Simulation summary

| compound | symmetry | theory | E_form [eV per atom] |
|---|---|---|---|
| tetragonal Al4 Cu1 Ni3 | P4/mmm | optPBE-vdW | -0.55 |